Simulation summary

crystal  symmetry  system  method  remark  result
BaMoS4  I41/a  (001) surface plane, 4.1 Å film  HSE06@PBE  -  conduction band minimum below the vacuum level 3.68 eV
In2TeSe  P63mc  -  r²SCAN  -  computed band gap 0.58 eV
ZrTiNbN3  Imm2  (010) surface plane, 8.9 Å film  GGA-PBE  -  average DOS within approximately ±0.2 eV of the Fermi level 0.503 states/eV per atom
MnP-type PdGe  Pnma  (010) surface, 7.0 Å film  r²SCAN  -  work function Φ 4.52 eV
K2TaNbO6  Amm2  neutral oxygen vacancy defect (VO) (site 3 of 5), 30-atom cell  WC  doubtful  total magnetization of the cell 0.001 μB
ordered In0.5Ga0.5S  -  neutral gallium vacancy defect (VGa) in a sheet, 36-atom cell  GGA-PBE  -  computed widest band gap in the vicinity of the Fermi level 1.403 eV; computed HOMO-LUMO gap 0.000 eV
NaGaSi2O6 clinopyroxene  -  -  r2SCAN+rVV10  doubtful: it includes the strain energy of another functional's geometry  heat of formation -2.77 eV atom⁻¹
LaSc2GaO6  R3  -  r²SCAN  -  heat of formation -3.34 eV atom⁻¹
ordered GaP0.8Sb0.2  Imm2  -  HSE06@PBE  -  computed band gap 1.24 eV
ScTlSe2  R-3m  (11-20) surface plane, 3.9 Å film  GGA-PBE  -  IP 5.47 eV
TaSi2  I4/mmm  (001) surface, 16.3 Å film  BLYP  -  N(EF) 0.316 states/eV per atom
BeCl2  P-3m1  two-dimensional crystal, 1 layer  DFT-LDA  -  computed smallest direct gap 6.610 eV
Fe3Ni  Cmmm  (010) surface, 7.8 Å film  GGA-PBEsol  -  largest atomic spin magnetic moment 2.792 μB
VCoNiSi6  I4mm  (100) surface plane, 7.2 Å film  r²SCAN  doubtful: it includes the strain energy of another functional's geometry  surface energy γ 1.64 J m⁻²
Ge4OS3  Pm  substitutional indium on the germanium site (InGe) (site 2 of 4), 25% In  LDA (VWN)  -  computed widest band gap in the vicinity of the Fermi level 0.374 eV; computed HOMO-LUMO gap 0.000 eV
ordered Sn0.5Ge0.5N  Ima2  (010) surface plane, 3.8 Å film  SCAN  -  IP 5.18 eV
SrCo2As2  I4/mmm  (101) surface plane, 3.7 Å film  r²SCAN  -  average DOS within approximately ±0.2 eV of the Fermi level 0.680 states/eV per atom; spin polarization ratio near the Fermi energy -25.53 %; largest atomic spin magnetic moment 1.287 μB
CdZn2S3  R3  neutral zinc vacancy defect (VZn) (site 2 of 2), 24-atom cell  GGA-PBE  -  average outward movement of the atoms coordinating the defect site -0.037 Å; displacement d_max of the most displaced host atom 0.146 Å
BaSrRuSnO6  I-4  -  DFT-LDA  -  mean atomic volume 12.6 A^3/atom
ordered Sn1.5Si1.5N4  P-6  substitutional oxygen on the nitrogen site (ON) (next to 3 Si), 1 in 16  MACE-MPA-0 (machine-learned potential)  -  energy of substitution -2.46 eV
HfZr3Si4Se4  I4mm  -  GGA-PBEsol  -  mean atomic volume 17.9 A^3/atom
Y2BNBr2  -  substitutional carbon on the nitrogen site (CN) in a sheet, 1 in 4  PW91  -  average DOS within approximately ±0.4 eV of the Fermi level 0.270 states/eV per atom
Pd  -  thin film exposing the (001) face, about 10 Å thick, with Cu for the outermost Pd  WC  -  average DOS within approximately ±0.2 eV of the Fermi level 1.167 states/eV per atom
FeCo2Pd2  C2/m  (100) surface plane, 10.9 Å film  GGA-PBEsol  -  surface energy γ 2.34 J m⁻²